{"compound": "cubic V6CrCo", "space_group": "Pm-3, cubic", "method": "r²SCAN", "average spin moment per Cr atom including induced moments [Bohr magnetons]": 1.22}
{"compound": "tetragonal Ca2Ni3IrAs4", "space_group": "P-4m2, tetragonal", "method": "r²SCAN", "DOS(EF) [per eV per atom]": 0.53}
{"compound": "monoclinic K3Tm(PO4)2", "space_group": "P21/m, monoclinic", "method": "r²SCAN", "mean atoms-in-molecules (AIM) charge on K [e]": 0.86, "mean atoms-in-molecules (AIM) charge on Tm [e]": 2.32, "mean atoms-in-molecules (AIM) charge on P [e]": 3.86, "mean atoms-in-molecules (AIM) charge on O [e]": -1.58}
{"compound": "GdRuB2", "space_group": "Pnma", "method": "r²SCAN", "absolute value of the nuclear quadrupole coupling constant of ruthenium [MHz]": 91.5, "Ru NQR frequency ν_NQR (highest line) [MHz]": 25.9, "Vzz at the B nucleus [×10²¹ V/m²]": 0.28, "asymmetry parameter of the electric field gradient at B": 0.91, "absolute value of the nuclear quadrupole coupling constant of boron [MHz]": 0.273, "B NQR frequency ν_NQR (highest line) [MHz]": 0.154}